Simulation summary

* 4H-SiC, beryllium at the carbon position, 4H polytype, +2 charge state, C site with 4 Si neighbors at 1.89 Å: r2SCAN (remark: such values missed their lab check) defect-induced change in the 1s binding energy of one carbon atom 2.2 Å from the center of the defect (initial-state model, relative to the perfect crystal) 1.81 eV, C 1s binding energy shift from the defect-free crystal in the initial-state approximation, for one atom 2.4 Å from the defect centre (lower value of 2 site types at this distance) 1.57 eV, C 1s BE shift vs. defect-free bulk in the initial-state approximation (single atom 2.4 Å from the defect centre, higher-valued of 2 environments at this distance) 1.63 eV, defect-induced change in the 1s binding energy of one carbon atom 3.1 Å from the center of the defect (initial-state model, relative to the perfect crystal) 1.12 eV, C 1s binding energy shift from the defect-free crystal in the initial-state approximation, for one atom 3.2 Å from the defect centre (lower value of 2 site types at this distance) 0.91 eV, C 1s BE shift vs. defect-free bulk in the initial-state approximation (single atom 3.2 Å from the defect centre, higher-valued of 2 environments at this distance) 1.17 eV